r2SCAN+rVV10 predicts that cation-anion co-doped m-HfO₂ (P21/c), V on 3.12% of cation sites, N on 1.56% of anion sites (stress-free, one quasi-random Hf31VO63N cell) has an average AIM (Bader) charge of V of 2.17 e, an average AIM (Bader) charge of Hf of 2.72 e, an average AIM (Bader) charge of O of -1.36 e and an average AIM (Bader) charge of N of -1.14 e.